First-principles data

compound; space group; functional; net magnetization [μB per atom]
Pb6PdGdLi; R3m; r²SCAN; 0.00
Mg4Co2GeO8; P4/nmm; r2SCAN+U; 0.00
SeCl4SO3; P-3; r²SCAN; 0.00
MgNaN; Pbcm; r²SCAN; 0.00